{"compound": "α-quartz SiO2", "space_group": "P3221", "method": "rigid-ion Morse (force field)", "total energy with respect to the C2221 structure [meV/atom]": -63.17}